{"formula": "Hf2FeGe", "sg": "Cmcm", "xc": "PBEsol", "magnetization M [μB/atom]": 0.11}
{"formula": "monoclinic CrMn2Br6", "sg": "C2/m", "xc": "LDA", "magnetization M [μB/atom]": 1.55}
{"formula": "hexagonal GdH3", "sg": "P6_3/mmc", "case": "+2% biaxial strain in the (0001) plane", "xc": "PBEsol", "magnetization M [μB/atom]": 1.75}
{"formula": "rhombohedral VPt2S6", "sg": "R-3", "case": "spins alternating (10-11) planes", "xc": "r2SCAN", "magnetization M [μB/atom]": 0.00}
{"formula": "monoclinic Ti3Co3NiPtAl2", "sg": "Cm", "case": "-3.6% uniaxial strain along [010]", "xc": "r2SCAN", "magnetization M [μB/atom]": 0.32}
{"formula": "monoclinic MnV2S2Se2", "sg": "C2/m", "case": "spins parallel", "xc": "WC", "magnetization M [μB/atom]": 0.71}
{"formula": "MoO2", "sg": "C2/m", "xc": "OFR2", "magnetization M [μB/atom]": 0.67}
{"formula": "orthorhombic Cr3Au5", "sg": "Cmmm", "case": "-3% biaxial strain in the (001) plane", "xc": "r2SCAN", "remark": "not the ground state", "magnetization M [μB/atom]": 1.57}
{"formula": "MnIrCoSn", "sg": "F-43m", "xc": "LDA", "magnetization M [μB/atom]": 1.25}
{"formula": "BaVNiP2", "sg": "I-4m2", "xc": "HSE06", "magnetization M [μB/atom]": 0.20}
{"formula": "bcc Fe", "case": "spins parallel", "xc": "PBEsol+SOC", "magnetization M [μB/atom]": 2.13, "observed": "Fe (Im-3m): saturation moment per atom 2.221 μB (extrapolated to 0 K)"}
{"formula": "monoclinic Cu2MnSiS3Se", "sg": "Cm", "case": "at 5 GPa", "xc": "HSE06", "magnetization M [μB/atom]": 0.62}